formula & system & method & remark & result \\
\hline
hydroxylated m-ZrO$_2$($\bar{1}$11) with 4.5 × 10¹⁴ bridging OH/cm² & butylphosphonic acid adsorbed, 1.33 nm² cell & transition-state theory on r2SCAN+rVV10 & not checked against measurements; includes a rearrangement of the surface & Arrhenius activation energy of molecular desorption (250 °C) 2.46 eV; log10 of the prefactor of molecular desorption in s⁻¹ (250 °C) 20.4; log10 of the rate constant of molecular desorption in s⁻¹ (150 °C) -8.8; log10 of the rate constant of molecular desorption in s⁻¹ (250 °C) -3.2; log10 of the rate constant of molecular desorption in s⁻¹ (350 °C) 0.6; log10 of the rate constant of molecular desorption in s⁻¹ (450 °C) 3.3 \\
bare TiN(100) & MoCl5 adsorbed on a full inhibitor layer of butylphosphonic acid (bound by BuPO3H2 → PC4H10O3* + ½ H2; 5.6 per nm²), less one molecule per cell,, 1.78 nm² cell & transition-state theory on rev-vdW-DF2//r2SCAN+rVV10 & not checked against measurements; each molecule is taken to wait as the bound ion; the adsorbed precursor is ionized, so this holds only at about one per cell; with estimated vibrations & Arrhenius activation energy of molecular desorption (400 °C) 1.12 eV; log10 of the rate constant of molecular desorption in s⁻¹ (250 °C) 6.1; log10 of the rate constant of molecular desorption in s⁻¹ (400 °C) 8.5; log10 of the rate constant of molecular desorption in s⁻¹ (550 °C) 10.0 \\